Simulation summary

## ordered Ba0.5Sr0.5Hf0.5Ti0.5O3 in Pmmm
GGA-PBE results
formation energy: -3.22 eV per atom

## ordered Na1.5Li1.5As in P3m1
GGA-PBE results
formation energy: -0.50 eV per atom

## In7GaPSb7 in Cm
GGA-PBE results
remark: doubtful: it includes the strain energy of another functional's geometry
formation energy: -0.10 eV per atom

## SnTi2O6 in C2
r²SCAN results
remark: doubtful: it includes the strain energy of another functional's geometry
formation energy: -2.62 eV per atom